[r²SCAN] strontium calcium phosphide Sr2CaP4 [Fdd2, #43]: energy of formation = -1.1 eV per atom
[SCAN] hafnium titanium boride HfTiB4 [I-4m2, #119] (remark: doubtful: it includes the strain energy of another functional's geometry): energy of formation = -1.0 eV per atom
[vdW-DF] α-TiO [C2/m] (remark: doubtful: it includes the strain energy of another functional's geometry): energy of formation = -2.7 eV per atom [expt.: formation enthalpy -542.7 kJ/mol (monoclinic, 298 K)]
[r2SCAN+rVV10] copper molybdenum tungsten oxide Cu4Mo3WO14 [P1, #1] (remark: doubtful: it includes the strain energy of another functional's geometry): energy of formation = -1.7 eV per atom
[r2SCAN+SOC] intermetallic IrCu3Al6 [P3m1, #156] (remark: doubtful: it includes the strain energy of another functional's geometry): energy of formation = -0.4 eV per atom
[r2SCAN+SOC] Cs4Rb4ZnHgBi4 [C2/m, #12]: energy of formation = -0.5 eV per atom
[PBEsol] VCoSi [Pnma]: energy of formation = -0.7 eV per atom
[PBEsol] intermetallic PtZn7Ag [Fmm2, #42]: energy of formation = -0.2 eV per atom
[PBEsol] Ru2Co3Al5 [P4/mmm]: energy of formation = -0.6 eV per atom
[r2SCAN+rVV10] intermetallic Mn3Fe4 [I4/mmm, #139] (remark: doubtful: it includes the strain energy of another functional's geometry): energy of formation = 0.2 eV per atom
[rMS-RPBEl] intermetallic In4Bi [C2/m, #12] (remark: doubtful: it includes the strain energy of another functional's geometry): energy of formation = 0.0 eV per atom
[HSE06+D3(BJ)] indium bismuth telluride InBi2Te4 [R-3m, #166], 2D sheet, 1 monolayer (remark: doubtful: it includes the strain energy of another functional's geometry): energy of formation = -0.2 eV per atom
[r2SCAN+D3(BJ)] ZrPtSe4 [C2/m]: energy of formation = -1.0 eV per atom
[PET-OMat-S (machine-learned potential)] intermetallic Y4Co2In3Ga [Cm, #8]: energy of formation = -0.4 eV per atom
[PBEsol] AgTaSeS2 [Cmcm, #63]: energy of formation = -0.6 eV per atom
[rSCAN] In3Ga5Al2As2Sb8 [Pm, #6] (remark: doubtful: it includes the strain energy of another functional's geometry): energy of formation = -0.2 eV per atom